Calculated properties

PET-OMat-S (machine-learned potential) run on Cr2Pd3Ir3 (Fmmm) finished: ΔHf = 0.0 eV per atom
rigid-ion Morse (force field) run on Zr₃SiO₈ (I4̄2m) finished: volume = 11 Å³/atom
DFT-PBEsol run on Rh8Cu (I4/mmm) finished: theoretical energy gap = 0.0 eV
r2SCAN+D3(BJ) run on CsCuAs (C2/m), -1.5% equibiaxial strain in (100) (remark: doubtful: the k-mesh, or the interpolation on it, may be too coarse) finished: elastic strain energy = 2.771 meV/atom, mean in-plane stress (negative in compression) = -0.893 GPa
DFT-PBEsol run on Cd2Be2SSe3 (P3m1) finished: elastic Debye temperature θD = 258.1 K
DFT (r2SCAN) run on Sc5Co4Si (P4/mmm) finished: bulk modulus B = 98 GPa
DFT-PBEsol run on Mn₃FePd₄ (P2/m) finished: mean density of states in a window of roughly ±0.2 eV centred on EF = 0.698 states/eV per atom, spin polarization P close to the Fermi level = -55.41 %, max. atomic spin moment ms = 3.811 Bohr magnetons
hybrid DFT (HSE06) run on Cs₂TlAlCl₆ (Fm3̄m) finished: ΔHf = -1.8 eV per atom